When Ir1 La8 Pd2 (space group C2/m) is calculated with r²SCAN, the nearest neighbours (La–Ir) is 2.81 Å and the nearest neighbours (La–Pd) is 3.02 Å.
When KMnCl3·2H2O (space group P-1) is calculated with r2SCAN+U, the nearest neighbours (O–H) is 0.98 Å, the nearest neighbours (H–Cl) is 2.17 Å, the nearest neighbours (Mn–O) is 2.19 Å and the nearest neighbours (K–O) is 3.04 Å.
We ran r²SCAN on KAlH4 (space group Pnma) and found that its nearest neighbours (Al–H) is 1.62 Å and its nearest neighbours (K–H) is 2.66 Å.
We ran r²SCAN on Mg1 Pt3 Sr3 (space group Cmcm) and found that its nearest neighbours (Mg–Pt) is 2.68 Å, its nearest neighbours (Pt–Pt) is 2.74 Å and its nearest neighbours (Sr–Pt) is 3.08 Å.
When Cu3In (space group Pmmn) is calculated with r²SCAN, the nearest neighbours (Cu–Cu) is 2.54 Å and the nearest neighbours (Cu–In) is 2.69 Å.
When Al1 Cd2 O6 Ta1 (space group P2_1/c) is calculated with r²SCAN, the nearest neighbours (Al–O) is 1.92 Å, the nearest neighbours (Ta–O) is 1.99 Å and the nearest neighbours (Cd–O) is 2.25 Å.
We ran r2SCAN+rVV10 on Cl1 Cs2 Hf1 I5 (space group I4mm) and found that its nearest neighbours (Hf–Cl) is 2.41 Å, its nearest neighbours (Hf–I) is 2.85 Å and its nearest neighbours (Cs–I) is 4.03 Å.
When Hf1 Pr2 S5 (space group Pnma) is calculated with r²SCAN, the nearest neighbours (Hf–S) is 2.55 Å and the nearest neighbours (Pr–S) is 2.91 Å.
When Y4InTe2Se (space group P2/m) is calculated with r2SCAN+rVV10, the nearest neighbours (Y–In) is 2.95 Å, the nearest neighbours (Y–Se) is 2.95 Å and the nearest neighbours (Y–Te) is 3.09 Å.
When Ag4 Al2 Zn3 (space group P-1) is calculated with r²SCAN, the nearest neighbours (Zn–Zn) is 2.71 Å and the nearest neighbours (Ag–Al) is 2.73 Å.
When Cr1 Mo4 V4 (space group I4/mmm) is calculated with r²SCAN, the nearest neighbours (V–Cr) is 2.60 Å and the nearest neighbours (V–Mo) is 2.61 Å.
When Al3 Si1 Tb6 (space group I4/mcm) is calculated with r²SCAN, the nearest neighbours (Al–Al) is 2.73 Å, the nearest neighbours (Tb–Si) is 2.98 Å and the nearest neighbours (Tb–Al) is 3.01 Å.
When Co2Al9 (space group P21/c) is calculated with r²SCAN, the nearest neighbours (Co–Al) is 2.36 Å.
We ran r²SCAN on Ba2AgZn2Al (space group Ibam) and found that its nearest neighbours (Zn–Al) is 2.64 Å, its nearest neighbours (Ag–Zn) is 2.75 Å and its nearest neighbours (Ba–Zn) is 3.34 Å.
We ran r2SCAN+U on Ni9 O13 Zn2 (space group C2/m) and found that its nearest neighbours (Ni–O) is 1.86 Å and its nearest neighbours (Zn–O) is 2.01 Å.
When MnIr2Pt (space group P4/mmm) is calculated with r²SCAN, the nearest neighbours (Ir–Pt) is 2.72 Å and the nearest neighbours (Mn–Ir) is 2.72 Å.
We ran r²SCAN on Ca4 Cd1 O5 (space group I4/m) and found that its nearest neighbours (Ca–O) is 2.37 Å and its nearest neighbours (Cd–O) is 2.39 Å.
When Au1 Ni4 Zr1 (space group F-43m) is calculated with r²SCAN, the nearest neighbours (Ni–Ni) is 2.39 Å, the nearest neighbours (Ni–Au) is 2.81 Å and the nearest neighbours (Zr–Ni) is 2.81 Å.
We ran r²SCAN on Ag3 Mn1 Pd4 (space group I4/mmm) and found that its nearest neighbours (Mn–Pd) is 2.74 Å and its nearest neighbours (Pd–Ag) is 2.74 Å.
When Al1 Mg2 Zn2 (space group P4/mbm) is calculated with r²SCAN, the nearest neighbours (Zn–Zn) is 2.48 Å, the nearest neighbours (Zn–Al) is 2.58 Å and the nearest neighbours (Mg–Zn) is 2.78 Å.
We ran r²SCAN on La5 Zn3 (space group I4/mcm) and found that its nearest neighbours (La–La) is 2.95 Å, its nearest neighbours (Zn–Zn) is 2.95 Å and its nearest neighbours (La–Zn) is 3.19 Å.
When Np1 O5 Se1 (space group P2_1/m) is calculated with r2SCAN+rVV10, the nearest neighbours (Se–O) is 1.71 Å and the nearest neighbours (Np–O) is 1.75 Å.
When Nd3 O7 Sb1 (space group Cmcm) is calculated with r²SCAN, the nearest neighbours (Sb–O) is 1.98 Å and the nearest neighbours (Nd–O) is 2.31 Å.
We ran r2SCAN+rVV10 on Rb2AgInCl6 double perovskite and found that its nearest neighbours (In–Cl) is 2.51 Å, its nearest neighbours (Ag–Cl) is 2.65 Å and its nearest neighbours (Rb–Cl) is 3.65 Å.